{"formula": "TiGe (titanium germanide)", "sg": "Pnma", "case": "on the lattice of ZrGe", "xc": "hybrid DFT (HSE06)", "computed energy band gap [eV]": 0.00}
{"formula": "Ag3H2F", "sg": "I4/mmm", "xc": "DFT (PBEsol)", "volume per atom [Å^3/atom]": 12.6}
{"formula": "Li4CuNBrCl", "sg": "Imm2", "case": "-0.5% biaxial strain in the (010) plane", "xc": "PET-OMat-S+D3(BJ) (machine-learned potential)", "strain energy per atom [meV per atom]": 0.255, "mean in-plane stress σ∥ (positive = tensile) [GPa]": -0.539}
{"formula": "MgZn2Se3", "sg": "Cmc21", "case": "on the lattice of MgZn2S3", "xc": "r²SCAN+D3(BJ)", "average high-frequency dielectric constant": 5.532, "orientationally averaged refractive index in the long-wavelength limit": 2.352}
{"formula": "intermetallic MgTi5", "sg": "P-6m2", "xc": "WC", "DOS near EF (about ±0.2 eV) [states/eV per atom]": 1.013}
{"formula": "RaTiO3 (radium titanium oxide)", "sg": "Pm-3m", "xc": "DFT (LDA)", "frequency of the lowest Γ-point optical mode (negative values denote imaginary frequencies) [1/cm]": -230.5, "average high-frequency dielectric constant": 7.080, "orientationally averaged refractive index in the long-wavelength limit": 2.661, "optical birefringence (extraordinary minus ordinary)": 0.000}
{"formula": "YScCu2Ga2", "sg": "P-3m1", "xc": "hybrid DFT (HSE06)", "compression modulus [GPa]": 90}
{"formula": "Heusler VNi2Ga", "xc": "DFT (PBEsol)", "frequency of the lowest Γ-point optical mode (negative values denote imaginary frequencies) [1/cm]": 134.1}
{"formula": "intermetallic CuInSn", "sg": "F-43m", "xc": "DFT (PBEsol)", "formation energy [eV atom⁻¹]": -0.03}
{"formula": "SrTeF6", "sg": "Fm-3m", "case": "on the lattice of CaTeF6", "xc": "DFT (PBEsol)", "computed energy band gap [eV]": 4.34}
{"formula": "Cs2SiP2", "sg": "Ibam", "xc": "DFT (PBEsol)", "remark": "without LO-TO splitting", "highest Γ-point phonon frequency [1/cm]": 471}
{"formula": "intermetallic Ti6HfNb2In3", "sg": "Cmmm", "case": "-2.4% biaxial strain in the (001) plane", "xc": "DFT (r2SCAN)", "frequency of the lowest Γ-point optical mode (negative values denote imaginary frequencies) [1/cm]": 26.53}
{"formula": "Ba3Au2Zn2As4 (barium gold zinc arsenide)", "sg": "P-3m1", "xc": "BEEF-vdW", "C44 [GPa]": 25.04, "Voigt-Reuss-Hill Poisson ratio ν_VRH": 0.254, "longitudinal wave velocity of the polycrystalline aggregate [km s⁻¹]": 3.492, "transverse sound velocity vt of the polycrystalline aggregate [km s⁻¹]": 2.004, "Debye temperature derived from elastic moduli [K]": 219.7}
{"formula": "Cs3TaSeTe3", "sg": "R3m", "xc": "DFT (r2SCAN)", "reciprocal of the direction-averaged inverse hole effective mass [mₑ]": 1.199}
{"formula": "MgSc3O (magnesium scandium oxide)", "sg": "Pmmm", "xc": "DFT (r2SCAN)", "cell length a [Å]": 3.310, "b [Å]": 4.329, "c-axis length [Å]": 6.493, "mass density [g/cm³]": 3.127, "mean distance to the closest neighbouring atom [Å]": 2.412}
{"formula": "Rb2AuCuSe2", "sg": "C2/m", "case": "+2% uniaxial strain along [001], other dimensions held", "xc": "SevenNet-0 (machine-learned potential)", "strain energy per atom [meV per atom]": 1.382, "applied uniaxial stress (σ > 0 for tension) [GPa]": 0.625}
{"formula": "Mg7Se2Te5", "sg": "R3m", "xc": "DFT (r2SCAN)", "reciprocal of the direction-averaged inverse hole effective mass [mₑ]": 0.620}
{"formula": "intermetallic NbMo4Pt2Cu", "sg": "P-4m2", "xc": "DFT (PBEsol)", "frequency of the lowest Γ-point optical mode (negative values denote imaginary frequencies) [1/cm]": 85.72}
{"formula": "MoCo", "sg": "P4/mmm", "case": "on the lattice of MoIr", "xc": "optB88-vdW", "computed energy band gap [eV]": 0.00}
{"formula": "Pb4ZnS3Se2", "sg": "R3m", "xc": "MS-B86bl", "volume per atom [Å^3/atom]": 26.3}
{"formula": "In7As4Sb3", "sg": "R3m", "xc": "DFT (PBEsol)", "remark": "metallic, and in good metals electrons carry most of the heat; the lattice part leaves out scattering by electrons, so may be too high", "frequency of the lowest Γ-point optical mode (negative values denote imaginary frequencies) [1/cm]": 20.99, "direction-averaged lattice contribution to the thermal conductivity at 300 K [W/m-K]": 7.553, "basal-plane (⊥ c) lattice thermal conductivity at T = 300 K [W/m-K]": 8.149, "average κL at 300 K (isotopically pure) [W/m-K]": 7.572}
{"formula": "intermetallic Ta3Ga", "sg": "Pm-3n", "xc": "DFT (PBEsol)", "DOS near EF (about ±0.2 eV) [states/eV per atom]": 1.405}
{"formula": "CaSiTeO6", "sg": "P-6c2", "case": "+4.5% uniaxial strain along [0001], other dimensions held", "xc": "HSE06+BSE", "lowest direct exciton binding energy [eV]": 1.170, "energy of the first bright exciton [eV]": 4.618, "real part of the complex refractive index at 589 nm with excitonic effects": 1.884}
{"formula": "intermetallic TaFeNiGa", "sg": "I-4m2", "xc": "DFT (PBEsol)", "DOS near EF (about ±0.4 eV) [states/eV per atom]": 0.701, "spin polarization near the Fermi level [%]": -0.66, "highest zone-center phonon frequency of the computed cell [1/cm]": 246.8, "largest local magnetic moment (spin contribution) [Bohr magnetons]": 1.049}